macedonite (lead titanate) by GW (G0W0@PBE) -> computed smallest direct gap 3.804 eV